Computed values

MACE-MPA-0 (machine-learned potential) gives Ba2AgAu4Sb3 in P-4m2, #115 a mean atomic volume of 27 Å³ per atom.